[PBEsol] La₄Y₂Sn₃N₂ (Imm2): energy of mixing from La6Sn3N2 and Y6Sn3N2 in the I4/mmm structure = 32.08 meV/atom